Simulation summary

K3AlGe2Ta4O17 in C2/m by r2SCAN → mass density 6.88 g/cc, formation energy ΔE_cp relative to the most competing phases 21 meV/atom, E_coh 6.21 eV/atom